First-principles data

Q: What does HSEsol+SOC give for rhombohedral Bi2RuFeLa6 in R3m (remark: doubtful: the cell and its end members may not have kept one structure)?
A: The E_mix (ref. La3FeBi and La3RuBi, both R3m) is -1.086 meV per atom.